Computed values

| crystal | space group | system | method | remark | E_vac − E_F [eV] |
|---|---|---|---|---|---|
| BiIn3Te (010) surface | P2_1/m, monoclinic | 7.1 Å slab | DFT-HSE06 | doubtful | 3.79 |
| Rh6Zn5B | Immm | (001) surface, 6.1 Å film | vdW-DF2 | - | 5.04 |
| La | - | thin (0001)-oriented layer, ~15 Å thick, outermost La replaced by Ce | DFT-PBEsol | - | 3.27 |
| CoNbTa (110) surface | Fmmm, orthorhombic | 4.3 Å slab | HSE12 | - | 4.03 |
| Sn2Sr3Zn2 (010) surface | Immm, orthorhombic | 12.0 Å slab | DFT-r2SCAN | - | 3.42 |
| AlIn8 | - | thin (100)-oriented layer, ~10 Å thick, outermost In replaced by Cd | GAM | doubtful | 3.77 |
| SSc2 (10-10) surface | P6_3/mmc, hexagonal | 5.9 Å slab | DFT-HSE06 | - | 3.33 |
| C2Hf3N (10-10) surface | P-3m1, trigonal | 11.2 Å slab | DFT-r2SCAN | - | 4.43 |
| Fe2Yb (10-10) surface | P6_3/mmc, hexagonal | 4.3 Å slab | DFT-HSE06 | - | 2.82 |
| Ta3W2Ru | P4/mmm | (110) surface, 4.5 Å film | DFT-PBEsol | - | 4.59 |
| In2NTi2 (10-11) surface | R-3m, rhombohedral | 10.8 Å slab | DFT-r2SCAN | - | 3.49 |
| NiPdTe (010) surface | Pnma, orthorhombic | 5.6 Å slab | DFT (LDA) | - | 4.70 |